First-principles data

YScSi2O7 (C2, no. 5) / r²SCAN / a 6.716 Å / lattice parameter b 8.678 Å / length of lattice vector c 4.684 Å / crystal density 3.752 g/cm3 / mean nearest-neighbor separation 1.724 Å / angle β between the conventional lattice vectors a and c 101.6 °
GeBi2I2 (R-3m, no. 166), -1.2% (0001) biaxial strain / PBE+D3(BJ) / strain along the (0001) plane normal 0.954 %
Cs2KScI6 (Fm-3m, no. 225) / GGA-PBEsol / volume per atom 45.9 Å^3/atom
SnGeSe2, isolated sheet, uniaxial strain of +0.8% in the sheet plane, transverse to the shortest primitive vector / HSE (remark: doubtful: the k-points may have missed a band edge, or a crossing of bands) / theoretical direct gap Eg,dir 1.515 eV
Al2PN (P-4m2, no. 115) / GGA-PBE / Voigt–Reuss–Hill shear modulus 62.90 GPa / Hill-averaged Young's modulus 160.3 GPa / elastic tensor component C11 201.3 GPa / elastic tensor component C12 65.53 GPa / elastic tensor component C13 93.79 GPa / elastic tensor component C33 158.2 GPa
SnMoS2Se2 (P3m1, no. 156) / revPBE / theoretical band gap Eg 0.00 eV
Sr3MgNb2O9 (P-3m1) / MACE-MPA-0+D3(BJ) (machine-learned potential) / formation enthalpy -3.10 eV per atom
YRu2P2 (I4/mmm), +1% uniaxial strain along [001] / r²SCAN / volume per atom 15.7 Å^3/atom
Co2PtPd (Pmmm, no. 47), +1.5% (001) biaxial strain / GGA-PBE / density of states N(E) averaged over approximately EF ± 0.2 eV 1.129 states/eV per atom / average band velocity magnitude at EF 3.194 10⁵ m/s / electron spin polarization in an energy window around EF -67.89 % / largest on-site spin moment 1.890 μ_B
SiO2 (C2, no. 5), (001) biaxial strain, ε∥ = +1.5%, ε⊥ = 0 / non-SCC DFTB (tight binding) / energy relative to the unstrained structure 3.421 meV atom⁻¹ / direction-averaged in-plane stress σip (positive for tension) 2.231 GPa
NaAgCl2 (P3m1) / GGA-PBE (remark: doubtful) / hole effective mass (harmonic mean over directions) 1.554 m_e
SiGe (Pm, no. 6), +2% (001) biaxial strain / GGA-PBE (remark: doubtful) / energy relative to the unstrained structure 9.775 meV atom⁻¹
SrCaZr2O6 (I-42m, no. 121) / DFT-LDA (remark: doubtful: it includes the strain energy of another functional's geometry) / formation enthalpy -3.67 eV per atom
LiCr2InF8 (I422, no. 97), NSP calculation / GGA-PBE / volume per atom 10.8 Å^3/atom
ZnSnCTe (I212121, no. 24), +2% (001) biaxial strain / GGA-PBE / volume per atom 22.9 Å^3/atom
WMoSe2Te2 (P-6m2, no. 187), +2% strain applied along the [11-20] axis / HSE06@PBE / theoretical band gap Eg 1.18 eV
Na3CaYSe4 (P-43m, no. 215) / DFT-LDA / theoretical band gap Eg 2.22 eV
MoSeTe (P-6m2, no. 187), +2.25% strain applied along the [1-100] axis / PBE+D3(BJ) / lowest ω_opt(Γ) (< 0 if imaginary) 30.23 cm⁻¹
TaWS4, isolated sheet, biaxial strain ε∥ = +3% / GGA-PBE / work function 5.93 eV
BaH2GeO4 (I-42d, no. 122), at a pressure of 6 GPa / CHGNet 0.3.0 (machine-learned potential) / volume per atom 12.1 Å^3/atom
Ge4S7Se (R3m, no. 160) / MACE-MPA-0 (machine-learned potential) / formation enthalpy -0.18 eV per atom
MoB2 (P63/mmc), at 16 GPa / GGA-PBE / density of states N(E) averaged over approximately EF ± 0.4 eV 0.276 states/eV per atom
1T-TiSe2 / LDA (VWN) / density of states N(E) averaged over approximately EF ± 0.2 eV 0.332 states/eV per atom / average band velocity magnitude at EF 4.251 10⁵ m/s
Cd2SnMgO4 (P4mm), at 7.5 GPa / r²SCAN / volume per atom 13.0 Å^3/atom
NaLaPb2O6 (I-42m, no. 121) / HSE06@PBE / theoretical band gap Eg 0.57 eV
WFe2B4 (Immm) / GGA-PBEsol / volume per atom 8.1 Å^3/atom
TiNiSi2 (P4/mmm, no. 123) / GGA-PBE / density of states N(E) averaged over approximately EF ± 0.2 eV 0.478 states/eV per atom / average band velocity magnitude at EF 4.082 10⁵ m/s
Hf5CuSn3 (P63/mcm, no. 193), -2.4% strain applied along the [0001] axis / GGA-PBEsol / average lateral strain 0.493 %
MgZnNBr (R3m), at 1.5 GPa / r²SCAN+D3(BJ) / volume per atom 14.5 Å^3/atom
ZnMg3 (P63/mmc) / r²SCAN / volume per atom 19.5 Å^3/atom
Fe3CoNi2 (C2/m) / r²SCAN / density of states N(E) averaged over approximately EF ± 0.2 eV 0.823 states/eV per atom / electron spin polarization in an energy window around EF -67.26 % / largest on-site spin moment 2.920 μ_B
KRb3Ni2O4 (Amm2, no. 38), -1.2% (001) biaxial strain / WC (remark: doubtful: it includes the strain energy of another functional's geometry) / energy relative to the unstrained structure -4.715 meV atom⁻¹